formula & symmetry & case & theory & result \\
\hline
DyPdSn & Pnma & (101) surface & RPBE & E$_{ad}$ of O using RPBE -1.52 eV; adsorption energy of CO calculated with the RPBE functional -1.14 eV; energy of adsorption of O minus that of CO using the Hammer–Hansen–Nørskov revised PBE (RPBE) functional -0.379 eV \\
LiAu$_3$Ga & P2$_1$/m & neutral Ga vacancy defect & r2SCAN & change in net magnetic moment per vacancy 0.00 μB \\
BiScS$_3$ & Pnma & - & r2SCAN+rVV10 & shear modulus of elasticity 24 GPa; E-modulus 62 GPa \\
Zr$_6$NiSn$_2$ & P$\bar{6}$2m & - & r2SCAN & incompressibility 117 GPa \\